Within r2SCAN, Al₃Ra (Cmcm) (NM calculation) is found to have a bulk modulus K of 44 GPa.
Within r²SCAN+U, VMn₆Si₁₁O₃₀ (P-1) is found to have a bulk modulus K of 148 GPa.
Within r²SCAN+rVV10, RbMgF3 (Cmcm) is found to have a bulk modulus K of 59 GPa.
Within r²SCAN+rVV10, Sc₂BiSbO₈ (P2) is found to have a bulk modulus K of 169 GPa.
Be₂SbI (Pna2₁) was studied in r2SCAN, where its bulk modulus K equals 39 GPa.
Within r2SCAN, Mg₂₂ScTb₆ (R3m) is found to have a bulk modulus K of 43 GPa.
Within PBEsol, NiCa₂Si₃ (Pmmn) is found to have a bulk modulus K of 78 GPa.
Within r²SCAN+rVV10, Nd₃PbSb₄Se₄S₈ (P1) is found to have a bulk modulus K of 46 GPa.
Within r2SCAN, AlGa₂Ni₃ (P6/mmm) is found to have a bulk modulus K of 147 GPa.
AlMn₂Si₂ (C2/m) was studied in r2SCAN, where its bulk modulus K equals 101 GPa.
Within r2SCAN, Na3Ge3SbSi2O14 (P321) is found to have a bulk modulus K of 78 GPa.
Within r2SCAN, rock-salt scandium monoxide is found to have a bulk modulus K of 193 GPa.
Within r2SCAN, Re₃GaN₆ (P6₃22) is found to have a bulk modulus K of 213 GPa.
Within r2SCAN, Cu16Ta3Nb12WO48 (P2) is found to have a bulk modulus K of 54 GPa.
Fe₇Zr₄Si (R-3m) was studied in r2SCAN, where its bulk modulus K equals 131 GPa.
Sr2Pd2Al (Fdd2) was studied in r2SCAN, where its bulk modulus K equals 54 GPa.
perovskite NbCaO₃ was studied in r2SCAN, where its bulk modulus K equals 179 GPa.
Within r2SCAN, TaBiCaSrO₆ (R3) is found to have a bulk modulus K of 87 GPa.
Within r2SCAN, Ni₃₈La₉ (R-3m) is found to have a bulk modulus K of 121 GPa.
AgYSb₂ (P4/nmm) was studied in r2SCAN, where its bulk modulus K equals 70 GPa.
Pt₈Pd₄NiSc (P-1) was studied in r2SCAN, where its bulk modulus K equals 216 GPa.
InMn₂N (P6₃/mmc) was studied in PBEsol, where its bulk modulus K equals 164 GPa.
Ni₇FeN (Pmma) was studied in r2SCAN, where its bulk modulus K equals 212 GPa.
Within r2SCAN, GaSrLiN₂ (P2₁/c) is found to have a bulk modulus K of 94 GPa.